Simulation summary

[LDA] wurtzite-structure GaN with 8.33% of its cation sites occupied by Lu, stress-free, one quasi-random Ga44Lu4N48 cell, single domain (remark: the same calculation in r2SCAN+rVV10 missed its lab check): piezoelectric charge constant d33 = 4.4 pm/V, piezoelectric charge constant d31 = -2.1 pm/V, piezoelectric charge constant d15 = -3.5 pm/V, d33,f with in-plane substrate clamping, along c = 3.03 pm/V
[r²SCAN+SOC + Boltzmann transport with a constant mean free path] Cs2Cu5Se4 (space group Cmcm, #63), r2SCAN structure, axes a < c < b (remark: the same calculation in r2SCAN missed its lab check; a component's sign depends on the scattering that is assumed; so anisotropic that a polycrystal's value can lie far from the mean; numerically unsure, as it hardly conducts in one direction): normal Hall coefficient at 295 K (low field along a, negative for n-type conduction) = 151 ×10⁻¹⁰ m³/C, weak-field ordinary Hall coefficient at 295 K with the magnetic field along the b axis = 14.9 ×10⁻¹⁰ m³/C, initial slope dρ_H/dB of the ordinary Hall resistivity at 295 K for B ∥ c (negative if electron-like) = 14.5 ×10⁻¹⁰ m³/C, ordinary Hall effect (OHE) coefficient averaged over orientations at 295 K (weak field, negative for electrons) = 60.2 ×10⁻¹⁰ m³/C
[r²SCAN] C (space group Fd-3m), Ti on C's site, in its lowest form at each charge: relaxation volume for q = +1, E_F at the VBM = 11.5 Å3, relaxation volume in charge state +1 with the Fermi level at the conduction band minimum = 12.3 Å3, lowest (most negative or least positive) strain derivative of the formation energy among defect orientations, (001) biaxial tension, charge state +1, Fermi level at the valence band maximum = -582 meV/%, maximum dE_f/dε over defect orientations for biaxial tensile strain in the (001) plane, q = +1, E_F at the VBM = -565 meV/%, strain derivative of the defect formation energy for uniaxial stress along [110] (tensile strain positive), charge state +1, E_F at the VBM, minimum over defect orientations = -386 meV/%, formation energy change per unit tensile strain under [110] uniaxial stress, highest value over orientations, q = +1, E_F at the valence band maximum = -189 meV/%
[r²SCAN] substitutional Te at the Σ5(210)[001] symmetric tilt grain boundary in fcc Cu, one Te atom per 0.14 nm² of boundary, pulled along its normal at 0 K with the lateral lattice held, 30-site bicrystal 3.6 Å across at its narrowest with boundaries 12 Å apart (remark: not checked against measurements): last normal stress before it first gives way = 6.8 GPa